r2SCAN on HSE06 geometries run on beta-Si3N4, Si–O defect pair (Si_N–O_i), charge 0, spin 1/2, on the N site with 3 Si at a mean 1.74 Å, about C1 symmetry, nucleus: N with 3 Si at 1.69 to 1.75 Å, 2.9 Å from the atom with the most spin (remark: this charge is never the stable one) finished: ¹⁴N nuclear quadrupole coupling constant = -1.75 MHz, local spin population from Voronoi analysis = 0.050 electrons
r2SCAN on HSE06 geometries run on GaN, F–H defect pair (F_i–H_i), charge +1, spin 1/2, about C1 symmetry, nucleus: N with 4 Ga at 1.93 to 1.96 Å, 2.56 Å from the atom with the most spin (remark: a lower, rearranged state exists) finished: ¹⁴N nuclear quadrupole coupling constant = 0.56 MHz, local spin population from Voronoi analysis = 0.079 electrons